Calculated properties

When a Cu-on-Si substitution (next to 2 Ge and 8 W) in ordered W$_{5}$Ge$_{0.5}$Si$_{2.5}$ (No. 5) (1 of 10 replaced) is calculated with HISS (remark: doubtful: the cell isn't fully relaxed), the DOS within ~0.4 eV of E$_{F}$ is 0.355 states/eV per atom. When a Lu-on-Sc substitution in full-Heusler ScNi$_{2}$In (1 of 8 replaced) is calculated with optB88-vdW, the DOS within ~0.4 eV of E$_{F}$ is 0.674 states/eV per atom. When Pt4NaNi11 (Amm2) (close pair) is calculated with DFT-PBEsol, the DOS within ~0.4 eV of E$_{F}$ is 1.412 states/eV per atom, the spin polarization around the Fermi energy is -51.30 %, the net magnetic moment of the simulation cell (spin only) is 17.16 μ_B, the largest atomic spin magnetic moment is 0.800 μ_B and the pair association energy (negative favors association) is -0.382 eV. We ran DFT-PBEsol on a neutral Ca-on-Bi antisite in Ca4PtBiO (I4mm) (35-atom cell) and found that its DOS within ~0.4 eV of E$_{F}$ is 0.439 states/eV per atom. We ran DFT-HSE06 on an O-on-C substitution (site 2 of 2) in molybdenum hemicarbide (No. 162) (1 of 9 replaced) and found that its DOS within ~0.4 eV of E$_{F}$ is 0.489 states/eV per atom. We ran DFT-PBEsol on Pb substituting for Ta in Ta2N (P-31m) (1 in 18) and found that its DOS within ~0.4 eV of E$_{F}$ is 0.381 states/eV per atom. When La3Rh9B2Ge (P-3m1) is calculated with r2SCAN+D3(BJ)-ATM, the DOS within ~0.4 eV of E$_{F}$ is 0.544 states/eV per atom. When a Pt-on-Ir substitution in Y$_{2}$IrSi (No. 5) (1 of 7 replaced) is calculated with DFT-r2SCAN, the DOS within ~0.4 eV of E$_{F}$ is 0.686 states/eV per atom. When AgGa4Al3 (P-1) is calculated with DFT-PBEsol, the DOS within ~0.4 eV of E$_{F}$ is 0.393 states/eV per atom. When Ca2Pt4Zn3Ga (P-4m2) is calculated with AM05, the DOS within ~0.4 eV of E$_{F}$ is 0.319 states/eV per atom. When a Sb-on-Sn substitution in NiAs-type SnCu (1 of 16 replaced) is calculated with DFT-PBEsol, the DOS within ~0.4 eV of E$_{F}$ is 0.324 states/eV per atom. When a neutral Pd interstitial in LaYPd4Al2 (P-6m2) (32-atom cell) is calculated with vdW-DF3-opt1, the DOS within ~0.4 eV of E$_{F}$ is 0.545 states/eV per atom. We ran DFT-HSE06 on a neutral missing O atom in CaY$_{2}$AlO (No. 123) (30-atom supercell) and found that its DOS within ~0.4 eV of E$_{F}$ is 0.452 states/eV per atom. We ran DFT-r2SCAN on a Na-on-Sr substitution in orthorhombic SrCuO$_{2}$ (1 of 8 replaced) and found that its DOS within ~0.4 eV of E$_{F}$ is 0.164 states/eV per atom. We ran DFT-PBEsol on a neutral N interstitial in Ta$_{3}$TiC$_{2}$Sn$_{2}$ (No. 156) (32-atom supercell) and found that its DOS within ~0.4 eV of E$_{F}$ is 0.464 states/eV per atom. When a neutral Pd-on-Pt antisite in TaRuPtPd (Pmmm) (32-atom cell) is calculated with DFT-r2SCAN, the DOS within ~0.4 eV of E$_{F}$ is 0.561 states/eV per atom.